Simulation summary

DFT (PBEsol) gives LaZrSi in No. 129 a N(E) within ~0.2 eV of EF of 1.241 states/eV per atom, a c11 of 98.57 GPa, a c12 of 59.84 GPa, a c13 of 49.14 GPa, a c33 of 116.9 GPa and a c44 of -10.27 GPa.
HSE06+D3(BJ) predicts that NiSe2 (nickel diselenide) in No. 164 has a N(E) within ~0.2 eV of EF of 0.340 states/eV per atom and an average Fermi velocity of 5.955 10⁵ m/s.
WC+SOC gives Ag2Cu in No. 139 a N(E) within ~0.2 eV of EF of 0.288 states/eV per atom and an average Fermi velocity of 10.43 10⁵ m/s.
r2SCAN meta-GGA predicts that TaGeSi in No. 43 has a N(E) within ~0.2 eV of EF of 0.249 states/eV per atom, a direction-averaged Drude plasma frequency of 3.943 eV and a ⟨ρλ⟩ (orientational average) of 21.27 10⁻¹⁶ Ω m².